{"compound": "MgAgAs", "space_group": "P4/nmm, no. 129", "method": "r2SCAN meta-GGA", "DOS within ~0.4 eV of E_F [states/eV per atom]": 0.059}
{"compound": "ordered Mg₀.₅Cd₀.₅Sc₂O", "space_group": "R3̄m, no. 166", "system": "superlattice with a 1 + 1 repeat", "method": "r2SCAN meta-GGA", "theoretical density [g/cm^3]": 4.277, "mean NN distance [Å]": 2.451, "unit-cell parameter a [Å]": 3.233, "lattice constant c [Å]": 44.87, "average distance from Mg to its 12 nearest neighbors [Å]": 3.216, "average distance from Cd to its 12 nearest neighbors [Å]": 3.158}
{"compound": "Mo₃Mg", "space_group": "Pm3̄n, no. 223", "method": "r²SCAN+D3(BJ)-ATM+SOC", "E_f [eV atom⁻¹]": 0.28}
{"compound": "TaVPd", "space_group": "P2₁/m, no. 11", "system": "superlattice with a 2 + 2 repeat", "method": "r2SCAN meta-GGA", "589 nm reflectivity [%]": 59.59, "589 nm refractive index": 3.492, "absorption index k at 589 nm": 3.794, "193 nm refractive index": 1.292, "absorption index k at 193 nm": 2.465}